Simulation summary

According to HSE, ZnGeTeO₆ (P312, #149) has a calculated least direct gap of 4.07 eV.

At the r²SCAN level, BaCa₂PbH₂ (P3̄m1, #164) shows a volume of 29.4 Å³ per atom.